Simulation summary

At the DFT-PBEsol level, YSc4N5 (space group I4/m, #87) (biaxially strained by +1% in the (110) plane) shows a lowest zone-center optical phonon frequency (negative if imaginary) of 182.8 1/cm.